Calculated properties

We ran PBE0-D3(BJ)//ωB97X-D3(BJ) on gaseous ZnMePh (name: methyl(phenyl)zinc) (remark: not checked against measurements) and found that its vertical IP is 8.82 eV and its adiabatic ionization energy is 8.41 eV.